DFT results

r2SCAN+rVV10 run on Fe3PbTe2 [P63/mmc, #194], cell parameters taken from Fe3GeTe2 (remark: doubtful: a control may not isolate what it is meant to, or may not be quite as described) finished: G_Hill = 19.65 GPa, polycrystalline Young's modulus (Hill) = 54.45 GPa, single-crystal elastic constant C44 = 6.86 GPa